Computed values

rhombohedral As2 Cd1 Sn1 (R3̄m) was studied in G0W0 from HSE06 with spin-orbit coupling, where its signed inversion gap at the G0W0 level (negative when bands are inverted) equals -0.30 eV and its classification margin from one-shot GW equals 0.30 eV.

Ni2MnO6 (P-31m) was studied in r2SCAN+U+rVV10, where its theoretical density equals 4.98 g cm⁻³ and its formation energy with respect to competing phases equals 174 meV/atom.

Within PET-MAD, harmonic, on a structure that the potential relaxed and DFT didn't, monoclinic Ga1 N3 Zn3 (P2₁/c) is found to have a frequency of the softest zone-centre optic mode with a machine-learning interatomic potential (negative when imaginary) of 52 1/cm, a maximum phonon frequency at Γ from a machine-learned interatomic potential (no NAC) of 715 1/cm, a lowest phonon frequency at cell-doubling wavevectors from a machine-learning potential (negative if imaginary) of 29 1/cm, a frequency of the most unstable phonon mode with a machine-learned interatomic potential (negative, or 0 if all modes are stable) of 0 1/cm, a highest phonon frequency from a machine-learned interatomic potential of 735 1/cm and a mean phonon frequency ⟨ω⟩ (MLIP) of 316 1/cm.

Within r2SCAN+U+rVV10, Mn2PtO6 (P-31m) is found to have an E_f of -1.37 eV/atom.

BaTa3GaN (P4/nmm) was studied in r2SCAN, where its theoretical density equals 9.44 g cm⁻³, its formation energy with respect to competing phases equals 238 meV/atom, its cohesive energy E_c equals 6.03 eV/atom and its total density of states (TDOS) at E_F equals 0.79 per eV per atom.

Within r2SCAN+rVV10, monoclinic Al1 In1 Nb1 Te5 (P2₁) is found to have an atomic volume of 33.3 Å3/atom.

orthorhombic Cu4 O3 Zn1 (Pmmm) was studied in r2SCAN, where its theoretical density equals 6.81 g cm⁻³, its formation energy with respect to competing phases equals 48 meV/atom, its cohesive energy E_c equals 3.94 eV/atom and its total density of states (TDOS) at E_F equals 0.11 per eV per atom.

tetragonal O4 Zn2 Zr1 (P4₁22) was studied in r2SCAN, where its calculated E_g equals 3.48 eV.